DFT results

We ran LDA on LaYSc2O6 (Pmn21, No. 31) (remark: doubtful: it includes the strain energy of another functional's geometry) and found that its ΔE_mix vs. Pnma LaScO3 and Pnma YScO3 is 9.43 meV/atom.